| crystal | symmetry | theory | superconducting transition temperature from isotropic Eliashberg theory [K] | measured |
|---|---|---|---|---|
| intermetallic Ca3Ni4In4 | I-43m | isotropic Eliashberg theory in PBEsol | 0.0 | - |
| intermetallic LiSn3 | Pm-3m | isotropic Eliashberg theory in PBEsol | 5.8 | - |
| LaTe3 | Cmcm | isotropic Eliashberg theory in PBEsol | 1.2 | - |
| intermetallic TiBe5 | P6/mmm | isotropic Eliashberg theory in PBEsol | 0.1 | - |
| strontium iridium boride Sr2Ir5B4 | Fmmm | isotropic Eliashberg theory in r2SCAN | 6.7 | - |
| Nb6CO2 | P-31m | isotropic Eliashberg theory in PBEsol | 4.3 | - |
| calcium copper hydride Ca2CuH6 | I4/mmm | isotropic Eliashberg theory in r2SCAN | 13.2 | - |
| erbium molybdenum carbide ErMoC2 | Pnma | isotropic Eliashberg theory in r2SCAN | 3.0 | - |
| rhenium aluminum silicide Re2AlSi | P4mm | isotropic Eliashberg theory in PBEsol | 0.8 | - |
| intermetallic BaZn2 | P6/mmm | isotropic Eliashberg theory in PBEsol | 1.3 | - |
| barium rhodium iridium arsenide BaRhIrAs2 | I-4m2 | isotropic Eliashberg theory in PBEsol | 1.2 | - |
| barium calcium silicide Ba2CaSi | P4/nmm | isotropic Eliashberg theory in PBEsol | 0.0 | - |
| A15 Nb3Bi | - | isotropic Eliashberg theory in PBEsol | 0.3 | superconducting temperature 3 K (A15, high-pressure synthesis, composition approximate) |
| intermetallic AcTc4Ga2 | Cmmm | isotropic Eliashberg theory in PBEsol | 4.9 | - |
| BaPdIn | P213 | isotropic Eliashberg theory in PBEsol | 0.4 | - |
| intermetallic CaGa2 | P63/mmc | isotropic Eliashberg theory in PBEsol | 0.0 | - |